DFT results

| crystal | symmetry | case | functional | N(E) within ~0.4 eV of E_F [states/eV per atom] |
|---|---|---|---|---|
| As3 La4 Se1 | P2/c | - | DFT-r2SCAN | 0.276 |
| Ga3 In1 N2 Sb2 | R3m | V_Ga^{0} defect (next to 4 Sb), simulation box of 32 atoms | DFT-HSE06 | 0.146 |